At the r²SCAN level, Be₂GeSiAs₄ in I4̄ shows a magnetic moment of 0.00 μ_B/atom.
According to DD-RSH-CAM with spin-orbit coupling, corundum-type Mg₄Nb₂O₉ has a calculated lowest direct band-to-band transition energy minus band gap in DD-RSH-CAM of 0.00 eV.
At the r²SCAN level, a (103)-oriented surface of ScPd₇Si₂ in I4/mmm shows a workfunction of 4.47 eV.
According to r2SCAN+U, BaAg₂MnV₂O₈ in P3̄ has a shear modulus μ of 30 GPa and a Young modulus of 81 GPa.
According to r2SCAN+rVV10, HgAu₂GeTe₂Se₂ in C2 has a shear modulus μ of 11 GPa and a Young modulus of 29 GPa.
At the r²SCAN level, the (112) surface of CaSc2Rh4Ge3 in P-4m2 shows a specific surface energy of 0.55 J m⁻².
At the band alignment (HSE06, as a correction to r2SCAN) level, a (001)-oriented surface of Zr₃GeO₈ in I4̄2m shows a barrier height for electron injection from GaAs (HSE06) of 1.00 eV, an E_v(GaAs) − E_v at the HSE06 level of 3.41 eV and a limiting energy barrier from GaAs at the lowest-energy facet with the HSE06 hybrid functional of 1.00 eV.
At the HSE06 level, SrCoRuO₅ in P2₁/c shows a calculated direct gap E_g^dir of 1.80 eV.